DFT-r2SCAN run on monoclinic ordered Ga0.125Al0.875N (#8), Fe_i defect, alloy with an ordered atomic arrangement (remark: a lower state may be missing) finished: local magnetic moment on the Fe atom in charge state +1, within its PAW sphere = 2.62 μB, local magnetic moment on the Fe atom in charge state 0, within its PAW sphere = 1.84 μB, local magnetic moment on the Fe atom in charge state -1, within its PAW sphere = 1.08 μB
DFT-r2SCAN run on triclinic ordered Hf0.5Zr0.5O2 (#2), Fe_i defect, alloy with an ordered atomic arrangement (remark: a lower state may be missing) finished: local magnetic moment on the Fe atom in charge state +3, within its PAW sphere = 2.67 μB, local magnetic moment on the Fe atom in charge state 0, within its PAW sphere = 2.49 μB, local magnetic moment on the Fe atom in charge state -1, within its PAW sphere = 1.55 μB
DFT-r2SCAN run on rock-salt magnesium oxide, Fe_Mg defect finished: local magnetic moment on the Fe atom in charge state 0, within its PAW sphere = 3.60 μB, local magnetic moment on the Fe atom in charge state -1, within its PAW sphere = 2.83 μB